DFT results

Q: What does PBEsol ΔSCF on HSE06 geometries give for an added Sb atom (bonded to 2 Ge at 2.59 to 2.60 Å and 1 Si at 2.63 Å; 0.2 Å into the Si0.75Ge0.25 from the Si0.75Ge0.25/SiO2 interface at the channel's lower face) at a Si dangling bond (backed by two Ge and one Si) with Sb in place of the Si (charge 0; 0.2 Å into the Si0.75Ge0.25 from the Si0.75Ge0.25/SiO2 interface at the channel's lower face) in a stack of HfO2/SiO2 on Si0.75Ge0.25(001) strained to Si (remark: atoms' shifts narrowly missed their lab check; one small model of the interface; the alloy is an ordered stand-in)?
A: The offset of the Si0.75Ge0.25-VBM-referenced Sb 3d binding energy from the vacuum-referenced value for SbH3 vapor is -7.67 eV.

Task: estimate the r2SCAN ΔSCF on HSE06 geometries result for an added Sb atom (bonded to 1 O at 2.02 Å and 2 Si at 2.61 to 2.62 Å; 0.1 Å into the Si from the interface) at a Si dangling bond (backed by two Si and one O) with Sb in place of the Si (charge 0; 0.1 Å into the Si from the interface) in a stack of HfO2/Si(001) stack (remark: atoms' shifts narrowly missed their lab check; one small model of the interface).
Answer: difference of the Sb 3d binding energy from that of gaseous SbH3 (the solid's counted from the valence band maximum of Si, and the gas's from the vacuum level) -6.95 eV